transition-state theory on ωB97M-V//r2SCAN+rVV10 predicts that tricarbonyl(trimethylenemethane)ruthenium adsorbed on a full inhibitor layer of trimethoxy(phenyl)silane (bound by SiPh(OMe)3 + H* → SiC8H11O2* + CH4O; 2.1 per nm²), less one molecule per cell, on amorphous SiO₂ surface with an OH density of 4.1 nm⁻² (in-plane cell area 1.45 nm², pressure of the gas 10 Pa) (remark: not checked against measurements; one patch of a glass that a learned potential made; the reference layer relaxed to a lower form; the slab has a lower form; with estimated vibrations) has a log10 of the equilibrium fractional coverage by the intact molecule, ignoring reactions (250 °C) of -6.5.
transition-state theory on optB88-vdW//r2SCAN+rVV10 gives H2O adsorbed on a full inhibitor layer of butanethiol (bound by BuSH + OH* → C4H9S* + H2O; 2.7 per nm²) on amorphous TiO2 with 4.1 OH per nm² (1.46 nm² cell, gas at 10 Pa) (remark: r2SCAN+rVV10 missed its lab check on layers' densities and losses; one patch of a glass that a learned potential made) a log10 of the equilibrium fractional coverage by the intact molecule, ignoring reactions (250 °C) of -4.8.
transition-state theory on HSE06-D3(BJ)//r2SCAN+rVV10 gives (dimethylamino)trimethylsilane adsorbed on m-ZrO₂(-111) hydroxylated with 4.5 bridging OH nm⁻² (in-plane cell area 1.33 nm², pressure of the gas 10 Pa) (remark: not checked against measurements; includes a rearrangement of the surface) a log10 of the equilibrium fractional coverage by the intact molecule, ignoring reactions (250 °C) of -3.3.
transition-state theory on ωB97M-V//r2SCAN+rVV10 gives H2 adsorbed on amorphous Si3N4 with 4.3 NH2 and 4.3 NH per nm², carrying the product of Mo(C6H6)2 → Mo(C6H6)* + C6H6 (in-plane cell area 1.16 nm², pressure of the gas 10 Pa) (remark: not checked against measurements; includes a rearrangement of the surface; one patch of a glass that a learned potential made; the adsorbed molecule has a nearly broken bond; the precursor's own reaction is doubtful; the slab has a lower form) a log10 of the equilibrium fractional coverage by the intact molecule, ignoring reactions (250 °C) of -9.0.
transition-state theory on optB88-vdW//r2SCAN+rVV10 gives MoF6 adsorbed on amorphous HfO2 with 6.7 OH per nm² (1.19 nm² cell, gas at 10 Pa) (remark: not checked against measurements; includes a rearrangement of the surface; one patch of a glass that a learned potential made) a log10 of the equilibrium fractional coverage by the intact molecule, ignoring reactions (250 °C) of 0.0.
transition-state theory on rev-vdW-DF2//r2SCAN+rVV10 predicts that MoCl5 adsorbed on a full inhibitor layer of (dimethylamino)trimethylsilane (bound by SiMe3(NMe2) → SiC3H9* + C2H6N*; 1.3 per nm²) on clean (001) surface of C54-TiSi₂ (in-plane cell area 1.57 nm², pressure of the gas 10 Pa) (remark: not checked against measurements; the slab has a lower form; with estimated vibrations) has a log10 of the equilibrium fractional coverage by the intact molecule, ignoring reactions (400 °C) of 0.0.
transition-state theory on rev-vdW-DF2//r2SCAN+rVV10 gives benzoic acid adsorbed on clean TiN(100) surface (in-plane cell area 1.16 nm², pressure of the gas 10 Pa) (remark: not checked against measurements) a log10 of the equilibrium fractional coverage by the intact molecule, ignoring reactions (250 °C) of -0.9.
transition-state theory on rev-vdW-DF2//r2SCAN+rVV10 gives tricarbonyl(trimethylenemethane)ruthenium adsorbed on a full inhibitor layer of pyridine (bound by pyridine → C5H4N* + ½ H2; 4.6 per nm²) on Mo (110), bare (in-plane cell area 1.54 nm², pressure of the gas 10 Pa) (remark: not checked against measurements; with estimated vibrations) a log10 of the equilibrium fractional coverage by the intact molecule, ignoring reactions (250 °C) of -10.4.
transition-state theory on r2SCAN+rVV10 predicts that tetrakis(dimethylamido)zirconium adsorbed on a full inhibitor layer of acetylacetone (enol) (bound by Hacac → C5H7O2* + ½ H2; 2.7 per nm²) on bare W(110) (1.48 nm² cell, gas at 10 Pa) (remark: not checked against measurements; with estimated vibrations) has a log10 of the equilibrium fractional coverage by the intact molecule, ignoring reactions (250 °C) of -8.3.
transition-state theory on r2SCAN+rVV10 predicts that WOCl4 adsorbed on amorphous Al₂O₃ surface with an OH density of 7.2 nm⁻² (in-plane cell area 1.11 nm², pressure of the gas 10 Pa) (remark: not checked against measurements; includes a surface proton's move; one patch of a glass that a learned potential made; the slab has a lower form) has a log10 of the equilibrium fractional coverage by the intact molecule, ignoring reactions (250 °C) of 0.0.
transition-state theory on optB88-vdW//r2SCAN+rVV10 predicts that MoCl5 adsorbed on a full inhibitor layer of butanethiol (bound by BuSH + OH* → C4H9S* + H2O; 4.1 per nm²), less one molecule per cell, on a-WO₃ surface (4.1 OH nm⁻²) representing the native oxide of tungsten (in-plane cell area 1.46 nm², pressure of the gas 10 Pa) (remark: not checked against measurements; one patch of a glass that a learned potential made; with estimated vibrations) has a log10 of the equilibrium fractional coverage by the intact molecule, ignoring reactions (400 °C) of -2.3.
transition-state theory on rev-vdW-DF2//r2SCAN+rVV10 predicts that aniline adsorbed on Si0.5Ge0.5(100)-(2×1), with one H on each dimer atom (1.22 nm² cell, gas at 10 Pa) (remark: not checked against measurements; one random arrangement of the alloy) has a log10 of the equilibrium fractional coverage by the intact molecule, ignoring reactions (250 °C) of -9.1.
transition-state theory on optB88-vdW//r2SCAN+rVV10 predicts that (cyclopentadienyl)tris(dimethylamido)hafnium adsorbed on a full inhibitor layer of butyl(dimethylamino)dimethylsilane (bound by SiMe2(nBu)(NMe2) → SiC8H20N* + ½ H2; 1.3 per nm²) on Cu (111), bare (in-plane cell area 1.48 nm², pressure of the gas 10 Pa) (remark: not checked against measurements; with estimated vibrations) has a log10 of the equilibrium fractional coverage by the intact molecule, ignoring reactions (250 °C) of -5.1.
transition-state theory on r2SCAN+rVV10 predicts that tetrakis(dimethylamido)hafnium adsorbed on a full inhibitor layer of ethanol (bound by EtOH → C2H5O* + ½ H2; 5.4 per nm²) on Co (0001), bare (in-plane cell area 1.47 nm², pressure of the gas 10 Pa) (remark: not checked against measurements; with estimated vibrations) has a log10 of the equilibrium fractional coverage by the intact molecule, ignoring reactions (250 °C) of -9.6.
transition-state theory on optB88-vdW//r2SCAN+rVV10 gives tetrakis(dimethylamido)hafnium adsorbed on a full inhibitor layer of acetylacetone (enol) (bound by Hacac + OH* → C5H7O2* + H2O; 3.1 per nm²) on amorphous Ta₂O₅ surface with an OH density of 4.7 nm⁻² (in-plane cell area 1.27 nm², pressure of the gas 10 Pa) (remark: not checked against measurements; one patch of a glass that a learned potential made; the slab has a lower form; with estimated vibrations) a log10 of the equilibrium fractional coverage by the intact molecule, ignoring reactions (250 °C) of -5.3.
transition-state theory on optB88-vdW//r2SCAN+rVV10 gives Hf(NO3)4 adsorbed on Cu native-oxide surrogate, Cu₂O(100) with 5.6 bridging OH per square nanometer (in-plane cell area 1.43 nm², pressure of the gas 10 Pa) (remark: not checked against measurements) a log10 of the equilibrium fractional coverage by the intact molecule, ignoring reactions (250 °C) of -0.4.
transition-state theory on r2SCAN+rVV10 predicts that H2 adsorbed on a full inhibitor layer of acetylacetone (enol) (bound by Hacac + OH* → C5H7O2* + H2O; 2.8 per nm²) on wz-CoO(0001) with 5.7 bridging OH nm⁻², as a model of the native oxide on cobalt (in-plane cell area 1.40 nm², pressure of the gas 10 Pa) (remark: this method missed its lab check on layers' densities and losses) has a log10 of the equilibrium fractional coverage by the intact molecule, ignoring reactions (250 °C) of -8.1.
transition-state theory on r2SCAN+rVV10 predicts that (cyclopentadienyl)trimethoxohafnium adsorbed on a full inhibitor layer of acetic acid (bound by AcOH → C2H3O2* + ½ H2; 7.6 per nm²) on bare Ru(0001) (1.57 nm² cell, gas at 10 Pa) (remark: not checked against measurements; with estimated vibrations) has a log10 of the equilibrium fractional coverage by the intact molecule, ignoring reactions (250 °C) of -10.0.
transition-state theory on optB88-vdW//r2SCAN+rVV10 predicts that MoCl5 adsorbed on a full inhibitor layer of 3-hexyne (bound by hexyne → C6H9* + ½ H2; 3.0 per nm²), less one molecule per cell, on bare Pt(111) (1.67 nm² cell, gas at 10 Pa) (remark: not checked against measurements; with estimated vibrations) has a log10 of the equilibrium fractional coverage by the intact molecule, ignoring reactions (400 °C) of -1.5.